First-principles data

DFT-r2SCAN predicts that Zn₅Mg₃S₅Te₃ in P3m1 has a cell length a of 4.083 Å and a c of 26.77 Å.
DFT-r2SCAN gives substitutional Sn on the Ga site (SnGa) (site 2 of 2) in ordered Sc₀.₅Ga₀.₅N in Cm (substituted fraction x = 1/8) a cell length a of 11.91 Å, a unit-cell edge length b of 3.390 Å, a c of 5.907 Å, a mean dopant–neighbour distance over the 4 closest atoms of 2.155 Å and a relative change in mean atomic volume of 4.672 %.
DFT-r2SCAN predicts that SrCaPd4In2 in P-6m2 has a cell length a of 4.602 Å and a c of 9.615 Å.
DFT-PBEsol gives a (100) film of Cu₇Ag (thickness ≈ 7 Å) a cell length a of 3.654 Å, a unit-cell edge length b of 14.39 Å, an average nearest-neighbour interatomic distance of 2.485 Å and a thickness excluding van der Waals radii of 5.878 Å.